DFT results

Q: What does GAM give for K2RuCl6 (P-3m1)?
A: The density of electronic states g(E) within roughly 0.2 eV on either side of the Fermi level is 0.635 states/eV per atom, the spin polarisation near the Fermi level is -100 % and the maximum site-projected spin moment is 1.517 μ_B.